Q: What does r2SCAN+rVV10 give for a 2D sheet of SnPd5Se2?
A: The work function is 5.0 eV.

Task: estimate the r2SCAN+SOC result for the (0 1 0) facet of SnCu2Te3 [Imm2, orthorhombic] (slab thickness = 19.3 Å).
Answer: work function 4.5 eV

Task: estimate the PBEsol result for the (11-20) facet of Ni2Y2Te [P-6m2, hexagonal] (slab thickness = 6.0 Å).
Answer: work function 3.8 eV

Task: estimate the HSE06 result for the (0 1 0) facet of CuGe2P3 [Cc, monoclinic] (slab thickness = 5.7 Å) (remark: doubtful).
Answer: work function 5.3 eV

Task: estimate the PBEsol result for the (100) surface of Ba2Sc2Sb2P [I4/mmm] (12.3 Å film).
Answer: work function 2.9 eV

Task: estimate the HSE12s result for the (1 1 0) facet of MnCrV4 [P4/mmm, tetragonal] (slab thickness = 4.1 Å).
Answer: work function 4.6 eV

Task: estimate the r2SCAN result for a (10-11)-cut slab of Mo3Ti4 (thickness ≈ 11 Å, indexed as {433} in the underlying cubic cell, Hf substituted for the outermost Ti).
Answer: work function 3.1 eV

Q: What does rev-vdW-DF2 give for the (1 1 0) facet of RhIr2 [P4/mmm, tetragonal] (slab thickness = 7.6 Å)?
A: The work function is 5.7 eV.

Q: What does PBEsol give for the (1 0 0) facet of Ni2PtMo [I4/mmm, tetragonal] (slab thickness = 3.7 Å)?
A: The work function is 5.1 eV.

Q: What does PBEsol give for a (110)-cut slab of Pd8Te (approximately 12 Å thick, with Ni on the outermost Pd sites)?
A: The work function is 4.8 eV.

Q: What does HSE06 give for the (0 1 0) facet of NiPtGe2 [P2_1/m, monoclinic] (slab thickness = 7.2 Å)?
A: The work function is 4.7 eV.

Task: estimate the r2SCAN result for the (10-11) facet of Co6ZrSi6 [P6/mmm, hexagonal] (slab thickness = 11.0 Å).
Answer: work function 5.0 eV

Q: What does r2SCAN give for the (1 0 0) facet of Co2Y2Mg3 [Cmmm, orthorhombic] (slab thickness = 5.6 Å)?
A: The work function is 3.5 eV.

Task: estimate the r2SCAN result for a Pb_Ag center in a sheet of AuAgCl4 (sublattice concentration 1/6).
Answer: work function 6.0 eV

Task: estimate the PBEsol result for the (10-10) facet of Zn6Y2Ge3 [P-62m, hexagonal] (slab thickness = 19.4 Å).
Answer: work function 3.8 eV

Q: What does HSE06 give for the (10-10) facet of CrAuTe2 [R-3m, rhombohedral] (slab thickness = 6.8 Å)?
A: The work function is 5.1 eV.

Q: What does optB88-vdW give for the (1 1 0) facet of inverse Heusler AlCoFe2 (slab thickness = 6.0 Å)?
A: The work function is 4.7 eV.

Q: What does PBEsol give for the (1 1 0) facet of Ni2PdPt2Fe5 [Pmmm, orthorhombic] (slab thickness = 8.5 Å)?
A: The work function is 5.1 eV.

Task: estimate the SCAN+rVV10 result for the (1 0 0) facet of AuWTa [P4/nmm, tetragonal] (slab thickness = 6.6 Å).
Answer: work function 4.3 eV

Q: What does r2SCAN+rVV10 give for the (1 1 0) facet of Cu2NiIr [P4mm, tetragonal] (slab thickness = 5.5 Å)?
A: The work function is 5.0 eV.

Task: estimate the PBEsol result for the (1 0 0) facet of Bi2Sr4O [I4mm, tetragonal] (slab thickness = 7.5 Å).
Answer: work function 3.1 eV

Task: estimate the r2SCAN result for the (100) surface of Co4PtNi8 [C2/m] (7.8 Å film).
Answer: work function 4.4 eV

Q: What does r2SCAN give for the (0 1 0) facet of NiIrY2 [P2_1/m, monoclinic] (slab thickness = 6.1 Å)?
A: The work function is 3.5 eV.

Q: What does LDA give for the (001) surface of TaIrSi [Pnma] (10.9 Å film)?
A: The work function is 4.8 eV.

Task: estimate the HSE06 result for the (1 0 1) facet of RhRu4Ti5 [P4/mmm, tetragonal] (slab thickness = 12.0 Å).
Answer: work function 3.6 eV

Task: estimate the optB88-vdW result for the (11-20) surface of La2BiTe [R-3m] (6.9 Å film).
Answer: work function 3.4 eV

Q: What does r2SCAN+SOC give for the (11-20) facet of La2Ca3 [R-3m, rhombohedral] (slab thickness = 7.5 Å)?
A: The work function is 2.8 eV.

Task: estimate the HSE06 result for a 2D sheet of NbZr3S8 [R-3m, rhombohedral] (2 monolayers).
Answer: work function 5.4 eV

Task: estimate the GAM result for a (010)-cut slab of NbTa2P (ca. 14 Å thick, in the ordered crystal's own setting, outermost Nb sites occupied by Mo).
Answer: work function 4.5 eV

Task: estimate the HISS result for the (1 0 0) facet of AlScGe [P4/nmm, tetragonal] (slab thickness = 11.6 Å).
Answer: work function 3.9 eV

Task: estimate the WC result for the (001) surface of In2BiTe [Cmcm] (6.1 Å film).
Answer: work function 4.4 eV

Task: estimate the PBEsol result for the (1 0 1) facet of Cu4Ni2Ca [I4/mmm, tetragonal] (slab thickness = 3.8 Å).
Answer: work function 4.9 eV